{"formula": "Cr3Si-type Mo₃Sn", "case": "-1% biaxial strain in the (001) plane", "xc": "PBEsol", "lowest q = 0 optical phonon frequency ν_opt (minus sign if imaginary) [cm⁻¹]": 105.2}
{"formula": "Ni₄Mg₃In₅", "sg": "No. 215", "xc": "PBEsol", "lowest q = 0 optical phonon frequency ν_opt (minus sign if imaginary) [cm⁻¹]": 85.29}